Computed values

Calculations on Ni3(AsO4)2 (Cmce, No. 64) with r2SCAN+U and HSE06 yield a strongest IR peak position of 784 cm⁻¹, an integrated intensity of the strongest infrared absorption band of 1221 km/mol, a sum of IR intensities of 7325 km/mol and a maximum polar-mode LO frequency ωLO of 901 cm⁻¹. Calculations on ZnTiSb2O6 (P1, No. 1) with r²SCAN yield a strongest IR peak position of 514 cm⁻¹, an integrated intensity of the strongest infrared absorption band of 1254 km/mol, a sum of IR intensities of 9919 km/mol and a maximum polar-mode LO frequency ωLO of 793 cm⁻¹. With r²SCAN, we obtain for Cu2InAlSe4 (I-42m, No. 121) a strongest IR peak position of 328 cm⁻¹, an integrated intensity of the strongest infrared absorption band of 697 km/mol, a sum of IR intensities of 1502 km/mol and a maximum polar-mode LO frequency ωLO of 378 cm⁻¹. Calculations on MgCdTe2 (Pmc21) with r2SCAN+rVV10 and r2SCAN yield a strongest IR peak position of 245 cm⁻¹, an integrated intensity of the strongest infrared absorption band of 166 km/mol, a sum of IR intensities of 759 km/mol and a maximum polar-mode LO frequency ωLO of 280 cm⁻¹. Calculations on NpO2F2 (R-3m, No. 166) with r2SCAN+rVV10 and HSE06 yield a strongest IR peak position of 994 cm⁻¹, an integrated intensity of the strongest infrared absorption band of 676 km/mol, a sum of IR intensities of 1589 km/mol and a maximum polar-mode LO frequency ωLO of 1071 cm⁻¹. With r2SCAN+rVV10 and r2SCAN, we obtain for C2H4Ba2F2O6S2 (P21/c, No. 14) a strongest IR peak position of 1209 cm⁻¹, an integrated intensity of the strongest infrared absorption band of 1446 km/mol, a sum of IR intensities of 5716 km/mol and a maximum polar-mode LO frequency ωLO of 3140 cm⁻¹. With r2SCAN+rVV10 and r2SCAN, we obtain for Ba3OSe2 (C2/c, No. 15) a strongest IR peak position of 293 cm⁻¹, an integrated intensity of the strongest infrared absorption band of 462 km/mol, a sum of IR intensities of 2484 km/mol and a maximum polar-mode LO frequency ωLO of 422 cm⁻¹. Calculations on Ba3Mn2V4O14F2 (C2/m, No. 12) with r2SCAN+U and HSE06 yield a strongest IR peak position of 821 cm⁻¹, an integrated intensity of the strongest infrared absorption band of 3284 km/mol, a sum of IR intensities of 15075 km/mol and a maximum polar-mode LO frequency ωLO of 962 cm⁻¹. With r2SCAN+rVV10 and r2SCAN, we obtain for Li2C5O5·2H2O (C2/c, No. 15) a strongest IR peak position of 3250 cm⁻¹, an integrated intensity of the strongest infrared absorption band of 5623 km/mol, a sum of IR intensities of 19790 km/mol and a maximum polar-mode LO frequency ωLO of 3568 cm⁻¹. Calculations on Cs3NpO4(OH)2·3H2O (C2/c) with r²SCAN yield a strongest IR peak position of 3131 cm⁻¹, an integrated intensity of the strongest infrared absorption band of 4120 km/mol, a sum of IR intensities of 16847 km/mol and a maximum polar-mode LO frequency ωLO of 3715 cm⁻¹. Calculations on ScNbO4 (I41/a, No. 88) with r²SCAN yield a strongest IR peak position of 610 cm⁻¹, an integrated intensity of the strongest infrared absorption band of 2819 km/mol, a sum of IR intensities of 7943 km/mol and a maximum polar-mode LO frequency ωLO of 831 cm⁻¹. With r²SCAN, we obtain for half-Heusler TaFeSb (F-43m, No. 216) a strongest IR peak position of 276 cm⁻¹, an integrated intensity of the strongest infrared absorption band of 3101 km/mol, a sum of IR intensities of 3256 km/mol and a maximum polar-mode LO frequency ωLO of 360 cm⁻¹. With r2SCAN+U and PBEsol+U, we obtain for NiMnIn2O6 (P21/c) a strongest IR peak position of 446 cm⁻¹, an integrated intensity of the strongest infrared absorption band of 1468 km/mol, a sum of IR intensities of 8130 km/mol and a maximum polar-mode LO frequency ωLO of 677 cm⁻¹. With r²SCAN, we obtain for PdIn6Ga2O8 (Fm-3m, No. 225) a strongest IR peak position of 356 cm⁻¹, an integrated intensity of the strongest infrared absorption band of 10863 km/mol, a sum of IR intensities of 13223 km/mol and a maximum polar-mode LO frequency ωLO of 571 cm⁻¹. Calculations on La3VO5(OH)3 (P21/m) with r2SCAN+U and HSE06 yield a strongest IR peak position of 492 cm⁻¹, an integrated intensity of the strongest infrared absorption band of 1350 km/mol, a sum of IR intensities of 10498 km/mol and a maximum polar-mode LO frequency ωLO of 3767 cm⁻¹. Calculations on CsTiI3 (C2/c) with r2SCAN+U+rVV10 and PBEsol+U yield a strongest IR peak position of 178 cm⁻¹, an integrated intensity of the strongest infrared absorption band of 84.7 km/mol, a sum of IR intensities of 316 km/mol and a maximum polar-mode LO frequency ωLO of 213 cm⁻¹. With r2SCAN+U, we obtain for La2ZnNiO6 (R-3) a strongest IR peak position of 597 cm⁻¹, an integrated intensity of the strongest infrared absorption band of 1905 km/mol, a sum of IR intensities of 8096 km/mol and a maximum polar-mode LO frequency ωLO of 656 cm⁻¹. With r²SCAN, we obtain for Na2TiGeO5 (P4/nmm, No. 129) a strongest IR peak position of 729 cm⁻¹, an integrated intensity of the strongest infrared absorption band of 1959 km/mol, a sum of IR intensities of 5896 km/mol and a maximum polar-mode LO frequency ωLO of 927 cm⁻¹. Calculations on Ba3LaScS6 (R-3c) with r2SCAN+rVV10 and r2SCAN yield a strongest IR peak position of 175 cm⁻¹, an integrated intensity of the strongest infrared absorption band of 1732 km/mol, a sum of IR intensities of 5446 km/mol and a maximum polar-mode LO frequency ωLO of 336 cm⁻¹. Calculations on Ba3MnNb2O9 (P-3m1) with r2SCAN+U and HSE06 yield a strongest IR peak position of 119 cm⁻¹, an integrated intensity of the strongest infrared absorption band of 5012 km/mol, a sum of IR intensities of 19429 km/mol and a maximum polar-mode LO frequency ωLO of 791 cm⁻¹. Calculations on Ba8CaB6N12 (Pm-3m, No. 221) with r²SCAN yield a strongest IR peak position of 1615 cm⁻¹, an integrated intensity of the strongest infrared absorption band of 9634 km/mol, a sum of IR intensities of 24617 km/mol and a maximum polar-mode LO frequency ωLO of 1739 cm⁻¹. Calculations on orthorhombic CaZrO3 (Pnma, No. 62) with r²SCAN yield a strongest IR peak position of 272 cm⁻¹, an integrated intensity of the strongest infrared absorption band of 799 km/mol, a sum of IR intensities of 6275 km/mol and a maximum polar-mode LO frequency ωLO of 726 cm⁻¹. Calculations on Cu4TiS4 (I-42m) with r²SCAN yield a strongest IR peak position of 440 cm⁻¹, an integrated intensity of the strongest infrared absorption band of 738 km/mol, a sum of IR intensities of 1206 km/mol and a maximum polar-mode LO frequency ωLO of 455 cm⁻¹. Calculations on monoclinic AlNbO4 with r²SCAN yield a strongest IR peak position of 516 cm⁻¹, an integrated intensity of the strongest infrared absorption band of 1417 km/mol, a sum of IR intensities of 6708 km/mol and a maximum polar-mode LO frequency ωLO of 1036 cm⁻¹. With r²SCAN, we obtain for hambergite (Be2(BO3)(OH)) a strongest IR peak position of 764 cm⁻¹, an integrated intensity of the strongest infrared absorption band of 1033 km/mol, a sum of IR intensities of 6586 km/mol and a maximum polar-mode LO frequency ωLO of 3600 cm⁻¹. With r2SCAN+rVV10 and r2SCAN, we obtain for BaSrSiS4 (P21/m, No. 11) a strongest IR peak position of 528 cm⁻¹, an integrated intensity of the strongest infrared absorption band of 560 km/mol, a sum of IR intensities of 2486 km/mol and a maximum polar-mode LO frequency ωLO of 575 cm⁻¹. Calculations on huttonite (ThSiO4) with r²SCAN yield a strongest IR peak position of 965 cm⁻¹, an integrated intensity of the strongest infrared absorption band of 813 km/mol, a sum of IR intensities of 5537 km/mol and a maximum polar-mode LO frequency ωLO of 1057 cm⁻¹. Calculations on BaCuF4 (Cmc21, No. 36) with r2SCAN and HSE06 yield a strongest IR peak position of 166 cm⁻¹, an integrated intensity of the strongest infrared absorption band of 285 km/mol, a sum of IR intensities of 1255 km/mol and a maximum polar-mode LO frequency ωLO of 566 cm⁻¹. With r2SCAN+rVV10 and r2SCAN, we obtain for Ca2AsI (R-3m) a strongest IR peak position of 198 cm⁻¹, an integrated intensity of the strongest infrared absorption band of 775 km/mol, a sum of IR intensities of 1102 km/mol and a maximum polar-mode LO frequency ωLO of 259 cm⁻¹. Calculations on Ba2Sr(PO4)2 (R-3m) with r²SCAN yield a strongest IR peak position of 986 cm⁻¹, an integrated intensity of the strongest infrared absorption band of 3455 km/mol, a sum of IR intensities of 8274 km/mol and a maximum polar-mode LO frequency ωLO of 1155 cm⁻¹. Calculations on Sr3FeO4F (I4/mcm) with r2SCAN+U and HSE06 yield a strongest IR peak position of 609 cm⁻¹, an integrated intensity of the strongest infrared absorption band of 1123 km/mol, a sum of IR intensities of 4928 km/mol and a maximum polar-mode LO frequency ωLO of 709 cm⁻¹. Calculations on K4SnSb2F14 (P-1) with r²SCAN yield a strongest IR peak position of 355 cm⁻¹, an integrated intensity of the strongest infrared absorption band of 751 km/mol, a sum of IR intensities of 4394 km/mol and a maximum polar-mode LO frequency ωLO of 582 cm⁻¹.